| Crystal | Symmetry | Case | Method | Remark | Result |
|---|---|---|---|---|---|
| Ta2Pd9Ni | P4/mmm | neutral Ni-on-Ta antisite, 48-atom cell | DFT-r2SCAN | - | mean outward NN displacement Δr around the defect 0.005 Å; maximum atomic displacement in the host lattice 0.060 Å |
| Mn₅Li₇O₁₂ | P2/m | point defect Fe_Mn (site 1 of 3), substituted fraction x = 1/10 | DFT-HSE06 | doubtful: it includes the strain energy of another functional's geometry | substitution energy -0.71 eV |
| SnGeSeTe(112̄0) slab | R3m | film thickness 4.2 Å | WC | - | EA 3.88 eV |
| ZrLi₂O₃(100) slab | Cmmm | film thickness 8.4 Å | HSEsol | - | E_vac − E_VBM 6.74 eV |
| mullite-type Al₄Bi₂O₉ | - | point defect Ge_Bi, substituted fraction x = 1/4 | DFT-r2SCAN | - | theoretical E_gap (HOMO-LUMO) 1.227 eV |
| stannite SnCdCu₂S₄ | I4̄2m | point defect Fe_Cu, substituted fraction x = 1/8 | DFT-r2SCAN | - | cell length a 5.586 Å; length of lattice vector c 10.93 Å; ⟨d⟩ from the doped site to its 4 NNs 2.319 Å; change in cell volume per atom 0.618 % |
| CdMgTe₂(110) slab | Pmc2₁ | film thickness 7.9 Å | DFT-r2SCAN | - | EA 3.44 eV |
| GaIn₃Se₂S₂ | Pm | point defect P_S (site 1 of 4), substituted fraction x = 1/8 | r2SCAN+D3(BJ) | - | cell length a 6.756 Å; b 3.896 Å; length of lattice vector c 16.12 Å; ⟨d⟩ from the doped site to its 3 NNs 2.445 Å; change in cell volume per atom -0.616 % |
| Fe₃O₄ | I4₁/amd | point defect Ru_Fe (6-fold site), substituted fraction x = 1/12 | DFT-PBEsol | - | substitution energy 3.71 eV |
| ilmenite TiNiO₃ | R3̄ | point defect Ta_Ni, substituted fraction x = 1/8 | rVV10+U | not the ground state | total magnetic moment per cell 11 μ_B; maximum spin magnetic moment on a single atom 1.805 μ_B |
| BiIn3Te6 | P21/m | - | r2SCAN+D3(BJ) | - | cell length a 12.47 Å; b 4.263 Å; length of lattice vector c 13.87 Å; crystallographic density Dx 6.639 g/cc; average nearest-neighbor distance ⟨dNN⟩ 2.866 Å; lattice parameter β (conventional cell) 116.4 degrees |
| Ga₄IrCa(001) slab | Pmma | film thickness 20.7 Å | DFT-r2SCAN | - | γ_surf 1.07 J/m^2 |
| CuNiCo₂ | P3m1 | - | DFT-PBEsol | - | second-order elastic constant C12 167.3 GPa; second-order elastic constant C13 119.3 GPa; second-order elastic constant C33 395.2 GPa; second-order elastic constant C44 74.92 GPa; maximum spin magnetic moment on a single atom 1.671 μ_B; ν_VRH 0.307 |
| CrPd3Au2 | P2/m | V substituting for Cr, 1 in 4 | PBEsol+DMFT | - | largest lasting magnetic moment of any d shell in the paramagnetic regime 4.305 μ_B; largest instantaneous d-shell moment m_inst 4.396 μ_B |
| Nb₂CSb | R3̄m | point defect Ge_Sb, substituted fraction x = 1/13 | DFT-r2SCAN | - | cell length a 3.304 Å; length of lattice vector c 20.31 Å; ⟨d⟩ from the doped site to its 12 NNs 3.104 Å; change in cell volume per atom -0.881 % |
| Ga₃VHf₄(100) slab | I4/mcm | film thickness 10.4 Å | HSEsol | doubtful: it includes the strain energy of another functional's geometry | γ_surf 2.16 J/m^2 |